First-principles data

WRu3 (0001) (P63/mmc), terminated by WRu3 over WRu3 by r2SCAN → tensile surface stress averaged over directions 2.9 N/m
YBiSe3 (P21/m), Sn-on-Bi substitution by DD-RSH-CAM → transition level above valence band (+1/0) 0.95 eV, transition level below conduction band (+1/0) 1.10 eV, transition level above valence band (0/-1) 0.98 eV, transition level below conduction band (0/-1) 1.08 eV
NaSnS2 (10-14) (R-3m), terminated by NaSnS2 over NaSnS2 by r2SCAN → surface energy 0.13 J/m²
Y2CoRu3 (0001) (R-3m), terminated by half a layer of Co over Y by r2SCAN → moment within spheres of topmost atoms (Co) 1.77 μB